DFT results

clean Co(0001) surface, F atom (in CF; bonded to C) of reacted CF2 (split into CF (on Co) and F (on Co)), θ = 1.19 nm⁻² by r²SCAN+rVV10 (remark: other products may be lower) => bond length F-C 1.32 Å, height above the adsorbate-free surface's top heavy atom 2.6 Å
bare monoclinic-phase ZrO2 (-111) substrate, F atom (bonded to C; one of 2 alike) of intact adsorbed CHF3, θ = 0.75 nm⁻² by r²SCAN+rVV10 => bond length F-C 1.32 Å, height above the adsorbate-free surface's top heavy atom 3.0 Å